Simulation summary

DFT (r2SCAN) gives LiMg2IO6 (R3, rhombohedral) a static ε_r of 8.7.